Calculated properties

- Mo1 Se2 Te2 W1 [P-6m2], Bi on the Te site, 1/8 substitution: MACE-MPA-0 (machine-learned potential) (remark: doubtful: it includes the strain energy of another functional's geometry) substitutional energy 1.0 eV
- TaNi3 [Pmmn], Nb substituting for Ta, 1 in 8: DFT-PBE substitutional energy 0.2 eV